Computed values

| Formula | Space group | System | Method | Remark | Result |
|---|---|---|---|---|---|
| gas-phase dissociative electron attachment e⁻ + PH(NMe2) → PH⁻ + NMe2 | - | - | ωB97M-V//ωB97X-D3(BJ) | not checked against measurements | thermochemical threshold energy at 0 K 1.97 eV |
| BHOH* → BH* + OH* on Ru(0001) | - | - | RPBE//rev-vdW-DF2 | not checked against measurements; a bond is so stretched that an adsorbate may be little more than its pieces | reaction energy (each species adsorbed separately) 1.14 eV |
| bare anatase TiO2(101) | - | ligand transfer O* + NbF5 → O-NbF4* + F*, which hands F to a top Ti atom (originally bonded to 5 O), 1.55 nm² cell | HSE06-D3(BJ)//r²SCAN+rVV10 | not checked against measurements; a higher saddle may lie on the way | activation barrier (from the adsorbed state) 0.37 eV; transition-state energy (relative to the separated reactants) -1.66 eV; reverse barrier 0.22 eV |
| gas-phase dissociation Ir(Me-amd)(cod)⁺ → Ir(Me-amd)⁺ + cod | - | Me-amd: N,N'-dimethylacetamidinato, cod: 1,5-cyclooctadiene | ωB97M-V//ωB97X-D3(BJ) | not checked against measurements | dissociation energy at 0 K 4.52 eV |
| monoclinic HfO2 | P21/c | vacancy of Hf next to interstitial H, charge -3, atom: O with 1 H at 0.99 Å and 2 Hf at 2.07 to 2.15 Å, 1.0 Å from the defect | r²SCAN ΔSCF | such values missed their lab check | core-level O 1s binding-energy shift (relative to the same site in the perfect crystal) 0.51 eV; core-level O 1s binding-energy shift (relative to the mean over O's sites in the perfect crystal) 0.27 eV; initial-state part of the O 1s shift (relative to the same site in the perfect crystal) -0.14 eV; final-state (screening) part of the O 1s shift (relative to the same site in the perfect crystal) 0.65 eV |
| hexagonal gallium nitride | - | F dopant on a N site paired with a B dopant on a Ga site (F$_{N}$–B$_{Ga}$), lowest-energy structure taken separately for each charge | DD-r²SCAN | not checked against measurements | relaxation volume (charge 0) -7.1 Å³; slope of the formation energy with tensile biaxial strain in the (001) plane (charge 0) 476 meV/%; slope of the formation energy with tensile strain under uniaxial stress along [100] (charge 0) 160 meV/% |
| amorphous InGaZnO4 | - | O atom (neighbours Zn at 2.09 Å (which has 4 O), In at 2.10 Å (4 O), In at 2.29 Å (6 O), In at 2.34 Å (6 O); H at 2.17 Å; 2.17 Å from the defect) at interstitial H (charge 0; as H on metal; nearest metals Zn at 1.7 Å, In at 2.1 Å, In at 2.7 Å, In at 3.1 Å and Ga at 3.3 Å) | LAK on r²SCAN geometries | a learned potential made the glass; the structure isn't a minimum in HSE06; this form is never the stable one in HSE06 | net s spin on the atom (in its PAW sphere) 0.008 electrons; net p spin on the atom (in its PAW sphere) 0.178 electrons |
| bare C54-TiSi2(001) | - | C atom (bonded to 3 H and Ga) of intact adsorbed GaMe3, coverage 0.64 per nm² | RPBE ΔSCF on r²SCAN+rVV10 geometries | its lab check passed, but had no case like this; the thin slab distorts; the surface is metastable, as it has a lower form; at best metastable, as a reacted form is lower | core-level C 1s binding energy (from the Fermi level, calibrated to one measured line) 283.59 eV |
| O-covered Mo(110) (0.50 ML, threefold sites, 2×1) | - | surface O atom (bonded to 3 Mo, and to Al of the adsorbate; 0.2 Å above the adsorbate-free surface's top heavy atom; one of 2 alike) beside reacted AlMe3 (split into C2H6Al (on O) and CH3 (on Mo)), coverage = 0.89/nm2 | r²SCAN on r²SCAN+rVV10 geometries | other products may be lower | Bader charge of O (ground state) -1.33 e; Bader charge of O (with the core hole, counting its charge) -0.87 e; range of the initial-state O 1s shifts over the like atoms (highest less lowest) 0.11 eV |
| hydroxylated α-cristobalite SiO$_{2}$(101) (4.9 OH/nm², single silanols) | - | etch step (*O)3SiBr + H2O(g) → (*O)2SiBr(OH) + *OH (H2O breaking the Si-O back bond), 1.63 nm² surface cell | rev-vdW-DF2//r²SCAN+rVV10 | not checked against measurements | adsorption energy before reaction (negative if bound) -0.59 eV; reaction energy (from the separated reactants to the product) 1.03 eV; reaction energy (from the separated reactants to the product, at the best site found) -0.12 eV |
| polar orthorhombic (Pca21) Hf0.5Zr0.5O2 with Ga on 6.25% of the cation sites and compensating vacancies on 1.56% of the O sites | - | (111) film at +1% biaxial strain, one quasi-random Hf15Zr15Ga2O63 cell, uniform polarization reversal with the polar and spacer layers swapping roles | r²SCAN+rVV10 | - | volume per cation site (at the transition state) 33.73 Å³; calculated band gap (at the transition state) 4.2 eV |
| a free-standing (100) film of 6 cation layers cut from non-polar orthorhombic (Pbcn) Hf0.5Zr0.5O2 | - | indexed on a 4.9 × 5.7 × 5.2 Å cell, Hf and Zr in alternate planes, at +1.5% biaxial strain, bare | r²SCAN+rVV10 | not checked against measurements | mean bond length in cation layer 1 (counted from the surface, mean of both faces) 2.016 Å; mean bond length in cation layer 2 (counted from the surface, mean of both faces) 2.092 Å; mean bond length in cation layer 3 (counted from the surface, mean of both faces) 2.094 Å |
| Si4O5N2 on Si(001) | - | Si atom (bonded to 1 F at 1.60 Å, 1 O at 1.62 Å and 2 N at 1.70 to 1.77 Å; bonded to the added F; 4.1 Å into the amorphous Si4O5N2 from the interface) at a Si dangling bond (backed by two N and one O) with added F (charge 0; 4.1 Å into the amorphous Si4O5N2 from the interface) in a stack | r²SCAN ΔSCF on HSE06 geometries | atoms' shifts narrowly missed their lab check; one small model of the interface; the frozen core made Si's shifts 12% too large in test molecules; includes this model's interface dipole | core-level Si 2p binding-energy shift (relative to the mean line inside the Si without the defect) 4.00 eV |
| Ti(N(CH3)2)2(NH) adsorbed on N/Ti-terminated TiN(100) | - | - | r²SCAN+rVV10//rev-vdW-DF2 | the same calculation in rev-vdW-DF2 missed its lab check | formation energy (against Ti(s), CH4(g), NH3(g) and H2(g)) 0.46 eV |
| a perfect crystal of fcc Ir | - | pulled normal to (113) at 0 K with the lateral lattice held and no shear, in its smallest cell, which allows no slip | PBEsol | not checked against measurements | ideal tensile strength (the highest normal stress) 53.7 GPa |
| removal of one chlorine atom from an isolated MoH$_{2}$Cl$_{3}$ molecule to leave MoH$_{2}$Cl$_{2}$ | - | - | r²SCAN-D4//ωB97X-D3(BJ) | not checked against measurements | bond dissociation energy at 0 K 3.39 eV |
| EtOH adsorbed on amorphous Si3N4 with 4.3 NH2 and 4.3 NH per nm² | - | coverage 0.86 per nm², intact | CCSD(T)-corrected RPA+rSE//r²SCAN+rVV10 | not checked against measurements; one small patch, and a learned potential made the glass; the surface is metastable, as it has a lower form | adsorption energy (negative if bound) -0.73 eV |
| Ru(C$_{11}$H$_{16}$N)$_{2}$ (solid) | - | molecular crystal, space group P21212, 2 formula units per primitive cell, hypothetical packing copied from the Fe analogue | rev-vdW-DF2 | this method missed its lab check on differences between like compounds; this functional's sublimation energies depend on the pseudopotentials | static sublimation energy (no vibrations) 134.3 kJ/mol; sublimation enthalpy at 298 K (estimated as the static energy minus 2RT) 129.4 kJ/mol; energy to separate the crystal into unrelaxed molecules 141.7 kJ/mol; energy change of a free molecule on relaxing from its shape in the crystal -7.4 kJ/mol |
| HfIrSn | P-62m | geometry optimized at the r²SCAN level | PBEsol | - | mean Fermi velocity 6.18 ×10⁵ m/s |
| TiCl$_{4}$ adsorbate on a fluorinated wz-ZnO(0001) slab with 5.6 bridging F per nm² | - | molecularly adsorbed at 0.92 per nm² | rev-vdW-DF2//r²SCAN+rVV10 | not checked against measurements; partly dissociated, with a bond stretched by over 18%; the slab has an unscreened polarization field; a bond of the surface opens | adsorption energy (negative if bound) -1.88 eV |
| 6-atom iridium cluster on the (111) surface of platinum | - | lowest-energy non-flat-lying structure | r²SCAN+rVV10 | - | shortest Ir-Ir distance within the cluster 2.44 Å; shortest distance to a surface Pt atom 2.56 Å; net Bader charge on the cluster 0.51 e; net Hirshfeld spin moment on the cluster 4.5 μB; adhesion energy against the free cluster frozen in this shape (positive if bound) 14.75 eV |
| a-Al$_{2}$O$_{3}$ with an OH site density of 7.2 sites/nm² | - | reaction [C4H9O3P]H* + MoCl5 → [C4H9O3P]MoCl4* + HCl at a full inhibitor layer of butylphosphonic acid (bound by BuPO3H2 + OH* → PC4H10O3* + H2O; 5.4 per nm²), 1.11 nm² supercell | optB88-vdW//r²SCAN+rVV10 | not checked against measurements; a chelated product may be lower; one patch of a glass that a learned potential made; the reference layer relaxed to a lower form; the slab has a lower form | reaction energy (from the separated reactants to the separated products) 0.26 eV |
| 3C-silicon carbide | - | Si vacancy paired with the C vacancy (V$_{Si}$–V$_{C}$), 3C polytype, charge +1, spin 3/2, about C3v symmetry, nucleus: Si with 3 C at 1.86 to 1.87 Å, 3.78 Å from the atom with the most spin, mean of 3 alike | HSE06 | a state with opposed spins is lower; not HSE06's ground state; the isotropic part lacks core polarization | isotropic ²⁹Si hyperfine coupling a -1.26 MHz; axial ²⁹Si hyperfine coupling b (A∥ = a + 2b) -0.33 MHz |
| amorphous ternary oxide containing gallium and zinc in a mole ratio of 2 to 1 | - | Zn atom (neighbours O at 1.88, 1.92, 2.00 and 2.12 Å; nearest metal Ga at 2.81 Å; 7.08 Å from the defect) at an O vacancy holding one H (charge 0; as H on metal; the missing O was bonded to 2 Ga and 1 Zn; nearest metals Zn at 1.8 Å, Ga at 1.8 Å, Ga at 2.4 Å, Ga at 3.0 Å and Ga at 3.3 Å) | r2SCAN | a learned potential made the glass; this form is never the stable one in HSE06 | net s spin on the atom (in its PAW sphere) 0.004 electrons; net p spin on the atom (in its PAW sphere) 0.003 electrons; net d spin on the atom (in its PAW sphere) 0.001 electrons |
| Al(CH$_{3}$)$_{2}$ClI* → Al(CH$_{3}$)$_{2}$Cl* + I* on the Al-terminated Al$_{3}$Ta(110) surface | - | - | rev-vdW-DF2 | this method missed its lab check; an earlier saddle may be higher; only an estimate, as no saddle converged | activation barrier from the adsorbed reactant 0.03 eV |
| gaseous W(CO)5(PH3) | - | name: pentacarbonyl(phosphine)tungsten | ωB97M-V without VV10//ωB97X-D3(BJ) | not checked against measurements | mean static electronic polarizability 23.4 Å³ |
| amorphous MgAl$_{2}$O$_{4}$ network | - | reaction Al-O + H2O → Al-OH + H-O of one molecule with one Al-O bond, at one 1.83 Å bond picked for a low transition state, with the attacked Al bonded to 4 O, and the leaving O to 3 Al at angles of 112° and 131° to the bond, before the molecule comes | r²SCAN+rVV10 | a learned potential made the glass | Bader charge of the attacked Al 2.48 e; Bader charge of the leaving O -1.68 e |
| a-In–Ga–Zn–O with cation ratio In:Ga:Zn = 1:3:6 | - | Ga atom (bonded to 4 O at 1.83 to 1.88 Å), defect-free quenched configuration #1 | HSE06 on r²SCAN geometries | such values missed their lab check; a learned potential made the glass | quadrupole coupling C_Q of ⁷¹Ga 19.2 MHz |
| diamond cubic silicon | Fd-3m | N interstitial paired with substitutional C (N$_{i}$–C$_{Si}$), lowest-energy structure taken separately for each charge | r2SCAN | - | lowest principal value of the elastic dipole (positive if it expands the crystal) (charge 0) -23.4 eV; middle principal value of the elastic dipole (positive if it expands the crystal) (charge 0) -11.9 eV; highest principal value of the elastic dipole (positive if it expands the crystal) (charge 0) -1.3 eV |
| bare W(110) | - | HfCl4 adsorbed on a full inhibitor layer of benzotriazole (bound by benzotriazole → C6H5N3*; 2.0 per nm²), less one molecule per cell,, 1.48 nm² cell, gas at 10 Pa | transition-state theory on optB88-vdW//r²SCAN+rVV10 | not checked against measurements; with estimated vibrations | log10 of the equilibrium fractional coverage by the intact molecule, ignoring reactions (250 °C) 0.0 |
| the gas-phase dissociative ionization e⁻ + NbF5(CO) → NbF4(CO)⁺ + F + 2 e⁻ | - | - | r²SCAN-D4//ωB97X-D3(BJ) | not checked against measurements | thermochemical threshold energy at 0 K 13.09 eV |
| Cu$_{2}$O(100) with bridging OH at an areal density of 5.6/nm², standing in for copper's native oxide | - | reaction OH* + Hacac → acac* + H2O (Hacac = acetylacetone (enol)), 10 Pa gas pressure, 1.43 nm² cell | transition-state theory on rev-vdW-DF2//r²SCAN+rVV10 | this method missed its lab check on sticking probabilities | Arrhenius activation energy of the reaction from the adsorbed state (250 °C) 0.84 eV; log10 of the rate constant of the reaction from the adsorbed state in s⁻¹ (250 °C) 5.1; log10 of the reverse rate constant in s⁻¹ (250 °C) 10.1; log10 of the reaction probability per collision (250 °C) -6.4 |